Computed values

## diamond cubic Si (Fd-3m), C on Si's site next to interstitial Cl, charge -1, Cs but nearly C3v symmetry, local vibrational mode: the highest of 3
PBEsol at r2SCAN's lattice results
harmonic wavenumber for a supercell of 64 lattice sites with single-k-point sampling: 707 cm⁻¹

## cubic Y2O3 (Ia-3), Si on Y's site, charge +1, C2 symmetry, local vibrational mode: the highest of 4
r2SCAN meta-GGA results
remark: its lab check passed, but had no case like this
vibrational frequency in the harmonic approximation: 782 cm⁻¹
wavenumber ν̃ in the harmonic approximation (Si-30 replacing Si-28 on the defect's Si site): 770 cm⁻¹

## OH-covered β-Ga2O3(010) with 5.8 terminal OH nm⁻² and 5.8 bridging OH nm⁻², band of the O-H stretch of hydrogen-bonded OH bonded to two Ga (the 3rd highest in wavenumber of 4 such; 2 modes per cell), in-plane cell area of 1.4 nm²
r2SCAN+rVV10 results
remark: such values missed their lab check in r2SCAN+rVV10; noisy force constants
harmonic band position averaged over modes with intensities as weights: 3262 cm⁻¹
harmonic wavenumber after deuteration (H → D): 2378 cm⁻¹

## β-Si3N4(0001) with 6.0 NH2/nm² and 6.0 NH/nm², band of the C-H stretch of CH3 bonded to O (mixed with the antisymmetric C-H stretch of CH3 bonded to O; one mode per cell) at the reacting site after the step N-H* + Hf(OMe)4 → N-Hf(OMe)3* + MeOH, in-plane cell area of 1.5 nm²
rev-vdW-DF2 results
remark: such values missed their lab check in r2SCAN+rVV10; the product may have lower forms
vibrational frequency in the harmonic approximation: 2895 cm⁻¹